DFT results

| crystal | system | functional | remark | E_a(molecular desorption, 250 °C) in the Arrhenius rate law [eV] | log10 of the rate constant for non-dissociative desorption in s⁻¹ at 150 °C | log10 of the rate constant for non-dissociative desorption in s⁻¹ at 250 °C | log10 of the rate constant for non-dissociative desorption in s⁻¹ at 350 °C |
|---|---|---|---|---|---|---|---|
| bare W(110) | (cyclopentadienyl)tris(dimethylamido)hafnium adsorbed on a full inhibitor layer of aniline (bound by aniline → C6H6N* + ½ H2; 2.0 per nm²), 1.48 nm² cell | transition-state theory on rev-vdW-DF2//r2SCAN+rVV10 | not checked against measurements; its electronic state is in doubt; with estimated vibrations | 0.84 | 9.1 | 11.0 | 12.3 |